Calculated properties

AuCrTe2 [R-3m]; optPBE-vdW (remark: doubtful: it includes the strain energy of another functional's geometry); formation energy per atom: -0.07 eV atom⁻¹
Zn₂CdHgTe₃Se [Cm, monoclinic]; DFT-HSE06; calculated energy gap: 1.21 eV
Nb₄AlC₂ [Cmcm, orthorhombic], Cd_Al center, substituted fraction x = 1/4; DFT-PBEsol (remark: doubtful: it relaxed to a cell whose proportions differ from the given one's by over 8%); ΔE_sub: 1.43 eV
Y2Cu2Ga [C2/c], (010) surface, 5.4 Å film; r2SCAN+SOC (remark: doubtful: it includes the strain energy of another functional's geometry); surface energy: 1.32 J m⁻²
Hf2SiAsTe2 [P-4m2]; r2SCAN+D3(BJ); a: 3.699 Å; cell parameter along the c axis: 10.00 Å; crystallographic density D_x: 8.676 g/cm^3; average nearest-neighbor distance: 2.775 Å; average spacing between adjacent layers: 10.00 Å
PtCu₃Zn₄ [Pmma, orthorhombic]; DFT-PBEsol; electronic density of states near the Fermi level (within about 0.4 eV): 0.296 states/eV per atom
Sc₄ZrZn [P4/mmm, tetragonal], Au_Zn center, substituted fraction x = 1/4; DFT (LDA); electronic density of states near the Fermi level (within about 0.4 eV): 1.418 states/eV per atom
Pt₃Pd₇(100) surface [C2/m, monoclinic], 13.7 Å slab; DFT-r2SCAN; surface energy: 1.97 J m⁻²
Co4PtAl5 [P4/mmm]; DFT-PBEsol; K_0: 196 GPa
Zr6CuTe2 [P-62m]; DFT-PBEsol; single-crystal elastic constant C33: 177.9 GPa; single-crystal elastic constant C44: 67.83 GPa; polycrystalline Poisson's ratio ν (Hill average): 0.287; isotropic aggregate V_P: 5.167 km/s; aggregate shear-wave velocity V_S: 2.824 km/s; Debye temperature from elastic wave velocities: 340.8 K
IrGe₄ [P3₁21, trigonal]; DFT-HSE06; electronic density of states near the Fermi level (within about 0.4 eV): 0.161 states/eV per atom
1T-HfS₂ [P-3m1, trigonal], Ge_S center, Ge doping level: 5.56%; r2SCAN+D3(BJ) (remark: doubtful: the moment doesn't fit the electron count, so bands are partly filled on this k-mesh); total spin moment m_s of the cell: 1.482 μB; largest on-site spin moment: 0.429 μB